Calculated properties

[HISS] O vacancy with extra NH, near the a-La2O3/a-SiO2 interface, 1.8 Å into the a-La2O3 from interface 1 (remark: one site in one model; the glass itself may hold the carrier; the passivant doesn't stay bonded at the defect; its depth differs with its charge; the same calculation in HSE06 missed its lab check): thermodynamic transition level ε(0/-2) relative to the valence band maximum of amorphous La2O3 = 4.59 eV